According to PBEsol, hafnium metal (Hf) (P6_3/mmc, No. 194) (under (0001)[1-100] shear, all other stress components relaxed) has a true shear stress (at 15.8% shear strain) of 5.45 GPa, a true shear stress (at 17.5% shear strain) of 5.33 GPa and a true shear stress (at 21% shear strain) of -0.49 GPa.
According to r2SCAN on HSE06 geometries, Bi on Si's site next to interstitial N in diamond cubic Si (Fd-3m) (charge +1, spin 1/2, about Cs symmetry, nucleus: Si with 4 Si at 2.34 to 2.36 Å, 5.73 Å from the atom with the most spin, mean of 2 alike) (remark: sensitive to the k-mesh; the isotropic part lacks core polarization) has an isotropic ²⁹Si hyperfine coupling a of -9.11 MHz and an axial ²⁹Si hyperfine coupling b (A∥ = a + 2b) of -1.08 MHz.
According to r2SCAN, a Ga atom (neighbours O at 1.84, 1.85, 1.89 and 1.91 Å; nearest metal Ga at 3.01 Å; 4.41 Å from the defect) at an O vacancy with one H 2.5 Å away (charge 0; as H on metal; the missing O was bonded to 3 Ga; the metals nearest to the vacant site are Ga at 1.8 Å, Ga at 1.8 Å, Ga at 2.5 Å, Ga at 3.1 Å and Ga at 3.4 Å) in amorphous Ga2O3 (remark: not checked against measurements; a learned potential made the glass; this method's Ga and In couplings were 30 to 70% too small in two measured radicals; the isotropic part lacks core polarization; this form is never the stable one in HSE06) has an isotropic ⁶⁹Ga hyperfine coupling of 96.0 MHz, a principal ⁶⁹Ga hyperfine value (smallest in size) of 92.0 MHz, a principal ⁶⁹Ga hyperfine value (middle in size) of 92.0 MHz and a principal ⁶⁹Ga hyperfine value (largest in size) of 104 MHz.
According to HISS, P_{i} in zinc blende indium monophosphide (F-43m, No. 216) (μ_tot(q = +1) = 0 μB, μ_tot(q = 0) = 1 μB) (remark: a lower electronic state was found; one vibration describes it poorly; from an extrapolated curve; such values missed their lab check) has a Huang Rhys factor (charge 0, from the geometry of charge +1) of 85.
At the HISS level, regular As-As bond + Cl, near the Al2O3/In0.5Ga0.5As(001) interface, As-terminated (1.2 Å inside the In0.5Ga0.5As from interface 1, where its top As-terminated (001) surface meets Al2O3) (remark: one site in one model; the passivant doesn't stay bonded at the defect; includes a wider rearrangement of the stack; the same calculation in HSE06 missed its lab check) shows a transition level above valence band of In0.5Ga0.5As (0/-1) of 0.28 eV.
At the rev-vdW-DF2 level, the reaction Si3H8* → SiH3SiHSiH3* + H* on Si-terminated MnP-type RhSi(011) (axes b < a < c) precovered with 10.1 F per nm² (1.58 nm² cell) (remark: this method missed its lab check on clean surfaces' barriers; the layer has a lower arrangement that the search missed; the surface itself rearranges; counts from the reactant's rearranged layer; the top may be too high, as its layer is in a higher form than the reactant's; may include a further rebuilding of the surface; the clean surface was searched harder than the layer; DFT didn't follow the whole path; it binds differently on the clean surface) shows an energy of the transition state less that on the clean surface, both relative to the gas of -0.59 eV.
According to LDA, the tetragonal (P42/nmc) phase of Hf0.5Zr0.5O2 doped with Ca on 6.25% of cation sites, with 3.12% of the O sites vacant for charge compensation (on a (111) polar-phase template at 0% epitaxial strain, in its own energetically favored orientation, one Hf15Zr15Ca2O62 quasirandom configuration) (remark: the same calculation in r2SCAN+rVV10 missed its lab check; the tetragonal cell is distorted, and is tetragonal only on average) has an energy relative to the polar Pca21 film of -24.7 meV per formula unit.
According to harmonic transition-state theory on rev-vdW-DF2, the reaction SiCl2I* → SiClI* + Cl* on Ni/Si-terminated NiSi(010) (axes b < a < c) (remark: this method missed its lab check on barriers) has a log10 of the forward rate constant in s⁻¹ (200 °C) of 11.2, a log10 of the forward rate constant in s⁻¹ (300 °C) of 11.5, a log10 of the forward rate constant in s⁻¹ (400 °C) of 11.7 and a log10 of the backward rate constant in s⁻¹ (300 °C, per site at unit coverages) of 4.4.